## antipolar orthorhombic (Pbca) ZrO₂ with Si on 6.25% of cation sites and uncompensated O vacancies on 1.56% of O sites, zero stress, one Zr₃₀Si₂O₆₃ special quasirandom structure (SQS)
GGA-PBEsol results
remark: not checked against measurements
energy relative to the polar Pca21 phase: 12.9 meV per formula unit

## Ru_W in free-standing monolayer 2H-WSe₂
rev-vdW-DF2 results
remark: a lower bound, as the guest's own compounds aren't counted; not checked against measurements
formation energy when neutral (W-rich, with Ru from hcp Ru): 1.98 eV
formation energy when neutral (Se-rich, with Ru from hcp Ru): 0.50 eV

## reaction Ru(cod)(CO)3(g) + 8 NH3(g) → Ru(s) + 8 HCN(g) + 3 CO(g) + 14 H2(g), cod: 1,5-cyclooctadiene
optB88-vdW//rev-vdW-DF2 results
remark: this method missed its lab check, putting depositions too far uphill
electronic reaction energy: 19.13 eV
reaction free energy with each gas at 1 bar (200 °C): 5.18 eV
reaction free energy with each gas at 1 bar (300 °C): 2.99 eV
reaction free energy with each gas at 1 bar (400 °C): 0.76 eV

## Cl⁻ formation from gaseous MoSCl₂ by electron-induced ion-pair dissociation, leaving MoSCl⁺
CCSD(T)//ωB97X-D3(BJ) results
remark: not checked against measurements; some of this molecule's thresholds have a large triples correction; spin-contaminated
thermochemical threshold energy at 0 K: 8.84 eV

## hydroxylated alpha-phase Al₂O₃ (0001) with 15.3 × 10¹⁴ bridging OH groups per cm², surface O atom (bonded to H and 2 Al, and to Zr of the adsorbate; donating 2 H bonds to O; level with the adsorbate-free surface's top heavy atom; one of 2 alike) beside the adsorbed product of the step O-H* + ZrCl4 → O-ZrCl3* + HCl, surface coverage 0.73 nm⁻²
r²SCAN ΔSCF on r²SCAN+rVV10 geometries results
remark: its lab check passed, but had no case like this; the product may have lower forms
core-level O 1s binding energy (from the vacuum level of the adsorbate-free surface, calibrated to one measured line): 535.94 eV
core-level O 1s binding-energy shift (relative to the substrate's own line): 1.70 eV
initial-state part of the O 1s shift (relative to the substrate's own line): 1.28 eV
final-state (screening) part of the O 1s shift (relative to the substrate's own line): 0.42 eV

## gaseous Ni(OAc), name: (acetato)nickel
CCSD(T)//ωB97X-D3(BJ) results
remark: not checked against measurements; a ground state's spin is unsure
adiabatic electron affinity: 0.50 eV
anion vertical detachment energy: 1.09 eV

## gaseous WI, name: tungsten monoiodide
ωB97X-D3(BJ) results
W-I distance: 2.586 Å

## wurtzite Zn0.67Mg0.33O with Na on 4.17% of the cation sites and compensating vacancies on 2.08% of the O sites, stress-free, one quasi-random Zn30Mg16Na2O47 cell
HSE06 on r²SCAN+rVV10 geometries results
remark: this method missed its lab check
calculated band gap (counting any defect levels): 3.14 eV

## gaseous SnH2Me, name: dihydrido(methyl)tin
ωB97M-V without VV10//ωB97X-D3(BJ) results
remark: not checked against measurements
mean static electronic polarizability: 8.95 Å³

## underdense amorphous InGaZnO₄ of density 5.53 g/cm³, O atom (bonded to 2 In and 1 Ga; 3.51 Å from the defect) at interstitial H (charge +1; as a hydroxyl; nearest metals Ga at 2.4 Å, In at 2.7 Å, Ga at 2.8 Å, Zn at 2.9 Å and Ga at 2.9 Å)
LAK on r²SCAN geometries results
remark: such values missed their lab check; a learned potential made the glass
quadrupole coupling C_Q of ¹⁷O: 4.20 MHz

## AlN (P63mc), Cd on Al's site at the I1 stacking fault on (0001), charge -1
PBEsol on r²SCAN geometries results
remark: not checked against measurements
segregation energy (on the site nearest the fault plane, negative if bound, from the side of the polar fault on which the guest's energy is lower): 0.100 eV
segregation energy (on the lowest site near the fault, negative if bound, from the side of the polar fault on which the guest's energy is lower): -0.068 eV

## alpha-cristobalite SiO₂ (101) surface carrying 4.9 × 10¹⁴ single silanols/cm², band of the O-H stretch of OH bonded to Hf and Si (one mode per cell) at the reacting site after the step O-H* + Hf(OMe)4 → O-Hf(OMe)3* + MeOH, cell area 1.6 nm²
GGA-PBEsol results
remark: such values missed their lab check in r2SCAN+rVV10; the product may have lower forms
harmonic wavenumber: 3463 cm-1

## reaction BCl* + H* → HCl* + B* on Mo(110)
harmonic transition-state theory on optB88-vdW//rev-vdW-DF2 results
remark: the same calculation in rev-vdW-DF2 missed its lab check on barriers; probably too high; only an estimate, as no saddle converged
log10 of the forward rate constant in s⁻¹ (200 °C, per site at unit coverages): -6.9
log10 of the forward rate constant in s⁻¹ (300 °C, per site at unit coverages): -3.1
log10 of the forward rate constant in s⁻¹ (400 °C, per site at unit coverages): -0.4
log10 of the backward rate constant in s⁻¹ (300 °C, per site at unit coverages): 11.8

## TiBr4 adsorbed on N/Ti-terminated TiN(100)
detailed balance with unit sticking on rev-vdW-DF2 results
remark: this method missed its lab check on binding energies
log10 of the desorption rate constant in s⁻¹ (200 °C): -21.4
log10 of the desorption rate constant in s⁻¹ (300 °C): -14.6
log10 of the desorption rate constant in s⁻¹ (400 °C): -9.8

## amorphous Si₃N₄, surface groups: 4.3 NH₂/nm² + 4.3 NH/nm², reaction N-H* + Hf(NMe2)4 → N-Hf(NMe2)3* + HNMe2 (Hf(NMe2)4 = tetrakis(dimethylamido)hafnium) at a full inhibitor layer of acetic acid (bound by AcOH + NH2* → C2H3O2* + NH3; 4.3 per nm²), less one molecule per cell,, 1.16 nm² slab cell, gas phase at 10 Pa
transition-state theory on rev-vdW-DF2//r²SCAN+rVV10 results
remark: not checked against measurements; its edge-sharing tetrahedra may be unusually reactive; one patch of a glass that a learned potential made; the slab has a lower form; with estimated vibrations
Arrhenius activation energy of the reaction from the adsorbed state (250 °C): 1.29 eV
log10 of the rate constant of the reaction from the adsorbed state in s⁻¹ (250 °C): 0.7
log10 of the reverse rate constant in s⁻¹ (250 °C): 6.1
log10 of the reaction probability per collision (250 °C): -12.5

## adsorbate-free Si(001)-(2×1) strained biaxially by −3.0% in the surface plane, reaction Al (second layer) + Si (top layer) → Al (top layer) + Si (second layer) (direct exchange between the top two layers; the two bonded atoms swap places directly, with no adatom or vacancy to help), 2.22 nm² surface cell
r²SCAN+rVV10 results
remark: not checked against measurements; its electronic state is in doubt; the reference surface relaxed to a lower form
activation barrier: 1.14 eV
reverse barrier (from an intermediate): 1.58 eV

## diamond cubic Si, vacancy, charge -1, spin 1/2, about C2v symmetry, nucleus: Si with 4 Si at 2.36 to 2.37 Å, 6.12 Å from the atom with the most spin, mean of 2 alike
r²SCAN on HSE06 geometries results
remark: not the lowest state that a search found; the ground state is unsure; the isotropic part lacks core polarization
isotropic ²⁹Si hyperfine coupling a: -11.9 MHz
axial ²⁹Si hyperfine coupling b (A∥ = a + 2b): -1.81 MHz

## bare Ru(0001) vs. a-Al₂O₃ (7.2 OH/nm²), initial uptake of tetrakis(dimethylamido)titanium with no inhibitor, under 10 Pa of precursor
transition-state theory on rev-vdW-DF2//r²SCAN+rVV10 (no better than guessing on published processes) results
remark: this method missed its lab check on sticking probabilities; first steps on ideal surfaces, not a film's selectivity; one patch of a glass that a learned potential made; the slab has a lower form; this approach missed its lab check on selectivity; uptake on Ru(0001) may be too high
log10 of the uptake rate on Ru(0001) over that on Al2O3 (150 °C): 0.2

## reaction BC* → B* + C* on Al/Co-terminated CoAl(110)
r²SCAN+rVV10//rev-vdW-DF2 results
remark: not checked against measurements; the slab's lower magnetic state isn't used
reaction energy (each species adsorbed separately): -0.70 eV

## amorphous In-Ga-Zn oxide (In:Ga:Zn = 1:3:6), O atom (bonded to 1 Ga and 2 Zn; to 1 Ga and 3 Zn without the defect; 3.91 Å from the defect) at interstitial H (charge +1; as a hydroxyl; nearest metals Ga at 2.4 Å, In at 2.6 Å, In at 2.6 Å, Zn at 2.7 Å and Zn at 2.9 Å)
HSE06 on r²SCAN geometries results
remark: such values missed their lab check; a learned potential made the glass
quadrupole coupling C_Q of ¹⁷O: 5.15 MHz

## Pca2_1 Hf₀.₅Zr₀.₅O₂ (101) slab in vacuum (12 cation layers), polar axis: c, ordering: alternate Hf/Zr planes, positive face: F⁻ added, negative face: O → F, count on each face: 1 per 37 Å² cell
one-shot HSE06 on r²SCAN+rVV10 orbitals and geometries results
remark: this method missed its lab check; the k-mesh can miss a band edge
ionisation energy (from the bulk band edge, polarization's positive face): 7.76 eV
ionisation energy (from the bulk band edge, polarization's negative face): 8.05 eV

## the reaction Rh(acac)3* → Rh(CH3C(O)CHC(CH2)O)(acac)2* + H* on Rh(111) precovered with 3.8 NH per nm², 1.57 nm² cell, acac: acetylacetonate
optB88-vdW//rev-vdW-DF2 results
remark: the same calculation in rev-vdW-DF2 missed its lab check on clean surfaces' barriers
activation barrier from the adsorbed reactant: 0.61 eV
energy of the transition state less that on the clean surface, both relative to the gas: 1.07 eV

## Si-terminated CoSi₂(111) surface with one Si atom at 6.1 Å depth replaced by Mg
r²SCAN+rVV10 on rescaled rev-vdW-DF2 geometries results
remark: the same calculation in rev-vdW-DF2 missed its lab check on pure metals; the thin clean slab is slightly more stable with its upper planes slid
substitution energy (Mg taken from solid Mg, Si returned to solid Si): 1.51 eV

## wurtzite AlN alloyed with Mg and Ge at 25% and 25% of the cation sites, respectively, single-domain, fully relaxed Al₂₄Mg₁₂Ge₁₂N₄₈ supercell, one special quasi-random structure
r²SCAN+rVV10 results
clamped-ion piezoelectric constant e33: -0.49 C/m²
internal-strain part of the piezoelectric constant e33: 1.76 C/m²
clamped-ion elastic constant C33: 432 GPa